wurtzite gallium nitride, (Cd(Ga) + Ga(i)) complex, charge +1, spin 1/2, about Cs symmetry, nucleus: Ga with 3 N at 1.93 to 2.02 Å, 1 Cd at 2.43 Å and 5 Ga at 2.46 to 2.60 Å, part of the defect and with the most spin / HSE06 (remark: this charge is never the stable one) / quadrupole coupling eQVzz/h of ⁶⁹Ga: -21.4 MHz / field-gradient asymmetry η: 0.70 / net spin on the atom (in its Voronoi cell): 0.330 electrons / net s spin on the atom (in its PAW sphere): 0.206 electrons / net p spin on the atom (in its PAW sphere): 0.103 electrons